First-principles data

[DD-RSH-CAM] α-cristobalite O₂Si (space group P4₁2₁2, #92): calculated band-gap energy = 10.83 eV; vs experiment: O2Si (phase not stated): band gap = 9.0 eV (indirect)
[HSE06+D3(BJ)] rhombohedral S₄TaW (space group R3m, #160), (1+1) SL: calculated band-gap energy = 0.00 eV
[AM05] CoIrAl2 (space group P4/mmm), 1 + 1 superlattice: calculated band-gap energy = 0.00 eV
[r²SCAN] Pt3Al (space group Pm-3m): calculated band-gap energy = 0.00 eV
[r²SCAN] SnPbSb2O4Cl2 (space group Amm2): calculated band-gap energy = 2.18 eV
[HISS] cubic CoCr₂ (space group Fd3̄m, #227): calculated band-gap energy = 0.00 eV
[WC] tetragonal AuCu₂S₂ (space group I4/mmm, #139): calculated band-gap energy = 0.00 eV
[HSE] SrCaMg2Cu4 (space group P4/mmm), 1 + 1 superlattice: calculated band-gap energy = 0.00 eV